Within r2SCAN, the (100) surface of Ba2In (Pnma) (11.7 Å film) is found to have a ⟨d_NN⟩ of 3.490 Å, a film thickness (nucleus to nucleus) of 10.59 Å and a shortest nearest-neighbor distance of 3.129 Å. A Li dopant on a Sn site (Li_Sn) in rock-salt tin selenide (Fm-3m) (1-in-16 replacement) was studied in LAK (remark: doubtful: it includes the strain energy of another functional's geometry), where its energy of substitution equals -1.64 eV. Sc3TeSe (P21/m) was studied in HSE06 (remark: doubtful: it includes the strain energy of another functional's geometry), where its E_form equals -1.18 eV per atom. Within GAM, a neutral vacancy on the Co sublattice (V_Co) in ThCr2Si2-type SrCo2Si2 (I4/mmm) (relative to the pure elements, supercell of 25 atoms) (remark: doubtful: it relaxed to a cell whose proportions differ from the given one's by over 8%) is found to have a defect formation energy of 1.14 eV. An Ir dopant on an Os site (Ir_Os) in uranium osmium boride UOs3B2 (P6/mmm) (16.7% Ir substitution) was studied in PBEsol, where its DOS within ~0.4 eV of E_F equals 0.771 states/eV per atom, its spin polarization ratio near the Fermi energy equals 31.53 %, its M_tot per cell equals 2.485 Bohr magnetons and its maximum site-projected spin moment equals 1.232 Bohr magnetons. Within PET-OMat-S (machine-learned potential), the Mg-Rh-Ni-In compound MgRhNiIn (F-43m) is found to have a lowest zone-center optical phonon frequency (negative if imaginary) of 137.1 1/cm. A (100) slab of Sc-Pt-Ag compound ScPtAg (P4/nmm) (8.7 Å thick film) was studied in r²SCAN+SOC (remark: doubtful), where its DOS within ~0.2 eV of E_F equals 0.488 states/eV per atom. the ordered InP0.75As0.25(11-20) surface (R3m) (6.3 Å thick film) was studied in HSE12 (remark: doubtful: it includes the strain energy of another functional's geometry), where its γ_surf equals 0.71 J/m^2.